r²SCAN run on ordered In0.6Ga0.4As (space group R3m, No. 160), (0001) plane strained biaxially by +3%, remaining dimensions unchanged finished: frequency of the lowest Γ-point optical mode (negative values denote imaginary frequencies) = 35.47 cm-1